{"formula": "Ga2BAl3N6", "sg": "P31m", "case": "(0001) plane strained biaxially by +2%, remaining dimensions unchanged", "xc": "DFT (LDA)", "average electron effective mass [m_0]": 0.28}
{"formula": "BiSbSe3", "case": "nanosheet, +1.5% equibiaxial in-plane strain", "xc": "DFT (LDA)", "average electron effective mass [m_0]": 0.10}
{"formula": "K2Bi4S7", "sg": "C2/c", "xc": "WC", "average electron effective mass [m_0]": 0.96}
{"formula": "HfWO5", "sg": "Pmc2_1", "xc": "PBE+U", "remark": "doubtful", "average electron effective mass [m_0]": 0.93}
{"formula": "ordered Ge0.2Si0.8C", "sg": "P3m1", "case": "(0001) plane strained biaxially by +1%, remaining dimensions unchanged", "xc": "PBE+D3", "average electron effective mass [m_0]": 0.34}
{"formula": "TaNbO5", "sg": "P2/m", "case": "biaxially strained by -1% in the (100) plane", "xc": "DFT-r2SCAN", "remark": "doubtful", "average electron effective mass [m_0]": 0.71}
{"formula": "Sb2O2ClBr", "case": "nanosheet, in-plane uniaxial ε = +4.8%, ⊥ shortest lattice translation, other dimensions kept constant", "xc": "DFT (LDA)", "average electron effective mass [m_0]": 0.28}
{"formula": "AuLuCl4", "sg": "C2/m", "xc": "PBE+D3(BJ)", "average electron effective mass [m_0]": 0.56}
{"formula": "Hf3Ge3N8", "sg": "C2", "xc": "DFT-r2SCAN", "average electron effective mass [m_0]": 0.70}
{"formula": "HfZr2SiO8", "sg": "Amm2", "case": "cell parameters taken from HfZr2GeO8", "xc": "DFT-r2SCAN", "average electron effective mass [m_0]": 0.81}
{"formula": "LaYTa2O8", "sg": "P2", "case": "applied [010]–[100] shear of +3%", "xc": "vdW-DF-cx", "average electron effective mass [m_0]": 1.79}
{"formula": "h-BN", "sg": "P6_3/mmc", "case": "+2.4% [11-20] uniaxial strain", "xc": "DFT (LDA)", "average electron effective mass [m_0]": 0.51}